Simulation summary

Q: What does r2SCAN+D4 give for Nb4S9 (R3m, rhombohedral)?
A: The density is 3.68 g/cm^3, the decomposition energy (negative if stable) is 108 meV/atom and the total density of states (TDOS) at EF is 0.60 per eV per atom.

Task: estimate the r2SCAN+rVV10 result for Cs2TcO3F3 (P63mc, hexagonal).
Answer: mean atomic volume 18.5 Å³ per atom

Task: estimate the r²SCAN result for the (100) surface of Ca24HgSn3O32 (Pm-3m).
Answer: E_surf 0.70 J/m^2

Q: What does r2SCAN+rVV10 give for the (110) surface of tolovkite (IrSbS) (P213)?
A: The E_surf is 1.89 J/m^2.

Q: What does r²SCAN give for Ti3TaO3N (P-62m, hexagonal)?
A: The magnetic moment is 0.00 μ_B/atom.

Task: estimate the r2SCAN+rVV10 result for GeTeSe (I212121).
Answer: mean atomic volume 31.0 Å³ per atom

Q: What does r²SCAN give for BaRhSi (P213, cubic)?
A: The mean atomic volume is 24.4 Å³ per atom.

Task: estimate the HSE result for ordered OsSe0.25S1.75 (R3, rhombohedral).
Answer: calculated smallest valence-to-conduction band separation at the same k-point 0.94 eV and calculated fundamental gap including spin–orbit effects 0.54 eV

Q: What does r²SCAN give for a neutral N vacancy in Na3Mo8N12 (C2/m)?
A: The vacancy-induced change in total magnetic moment is 0.00 Bohr magnetons.

Q: What does r2SCAN+rVV10 give for Cu4ZnGa2GeS8 (P-42m, tetragonal)?
A: The density is 4.46 g/cm^3, the decomposition energy (negative if stable) is 10 meV/atom and the cohesive energy (E_coh) is 3.94 eV per atom.

Task: estimate the DD-RSH-CAM with spin-orbit coupling result for LiBe2GaSe4 (I-4).
Answer: calculated lowest direct band-to-band transition energy minus band gap in DD-RSH-CAM 0.00 eV

Task: estimate the r2SCAN+U result for Li4Ni(PO4)2 (P21/c).
Answer: mean atomic volume 10.7 Å³ per atom

Q: What does the study of a defect (r2SCAN+rVV10, along one configuration coordinate) give for germanium on the arsenic site (GeAs) in WZ aluminium arsenide?
A: The acceptor emission bandwidth at RT is 0.22 eV and the total Huang-Rhys (HR) factor of the defect centre is 3.8.

Task: estimate the DFT-LDA result for Ca2Pd6Si(10-11) (R-3m, rhombohedral).
Answer: E_vac − EF 4.64 eV

Task: estimate the HSE result for Pr2Te3O12 (P-3m1, trigonal) (remark: 4f levels left out).
Answer: calculated smallest valence-to-conduction band separation at the same k-point 4.12 eV

Q: What does r²SCAN give for ReRh (Pnma, orthorhombic)?
A: The enthalpy of formation is -0.20 eV per atom.

Task: estimate the r²SCAN result for BaZr12C9O6 (Cmcm, orthorhombic).
Answer: density 5.82 g/cm^3, decomposition energy (negative if stable) 49 meV/atom, cohesive energy (E_coh) 7.44 eV per atom and total density of states (TDOS) at EF 0.09 per eV per atom

Task: estimate the r²SCAN result for Ca2Sc2InO2(110) (I4/mmm, tetragonal).
Answer: E_surf 0.73 J/m^2

Task: estimate the r²SCAN result for Hf5Ir2Cu3AlSn4 (Imm2, orthorhombic).
Answer: bulk elastic modulus 131 GPa

Task: estimate the r2SCAN+rVV10 result for K8HO3 (R-3m).
Answer: density 1.39 g/cm^3, decomposition energy (negative if stable) 73 meV/atom, cohesive energy (E_coh) 2.43 eV per atom and total density of states (TDOS) at EF 0.14 per eV per atom

Q: What does r²SCAN give for the (0001) surface of TiNi6Pt4ZnAl8 (P-6m2) (remark: on the Ni side of (0001), next to Ni)?
A: The energy barrier for CH4 dissociation from the molecularly adsorbed state (r²SCAN) is 1.04 eV, the r²SCAN barrier height Eb for dissociative chemisorption of gaseous CH4 is 0.88 eV and the r2SCAN transition-state energy for CH4 dissociation is 0.88 eV.

Task: estimate the r²SCAN result for Ni3Rh2AgGa4Bi (P4/nmm, tetragonal).
Answer: mean atomic volume 14.5 Å³ per atom

Q: What does r²SCAN give for Ni17CuSn4TeSe3 (P4mm, tetragonal) (remark: the magnetic order is undecided)?
A: The magnetic moment is 0.03 μ_B/atom.

Q: What does r²SCAN give for Ti5N6 (Cmmm, orthorhombic)?
A: The calculated energy band gap is 0.00 eV.

Q: What does r²SCAN give for YMgAlGeO6 (P21/c, monoclinic)?
A: The enthalpy of formation is -2.98 eV per atom.

Task: estimate the r²SCAN result for Al3Mo8N16 (P63/mmc, hexagonal).
Answer: density 6.96 g/cm^3, decomposition energy (negative if stable) 66 meV/atom, cohesive energy (E_coh) 5.59 eV per atom and total density of states (TDOS) at EF 0.23 per eV per atom

Task: estimate the GGA-PBEsol result for Hf3HgB4Bi (P3m1, trigonal).
Answer: density 12.73 g/cm^3, decomposition energy (negative if stable) 58 meV/atom and total density of states (TDOS) at EF 0.43 per eV per atom

Q: What does the study of doping limits (r2SCAN, against HSE06's band edges) give for BaAgCuSiSe4 (I-4, tetragonal)?
A: The p-type doping limit above the VBM is -0.27 eV and the n-type Fermi-level pinning position below the conduction band edge is 1.17 eV.

Task: estimate the HSE result for Sr2ThSi4O12 (P4/nbm, tetragonal).
Answer: calculated energy band gap 6.41 eV

Q: What does r²SCAN give for W8OsSi18 (I4/mmm)?
A: The enthalpy of formation is -0.27 eV per atom.

Q: What does r2SCAN+rVV10 give for FeZr6Br12(10-11) (R-3, rhombohedral)?
A: The E_surf is 0.18 J/m^2.

Q: What does the study of doping limits (r2SCAN+rVV10, against HSE06's band edges) give for Zr2GeSeS4 (Pnma, orthorhombic)?
A: The p-type doping limit above the VBM is -0.41 eV and the n-type Fermi-level pinning position below the conduction band edge is -0.01 eV.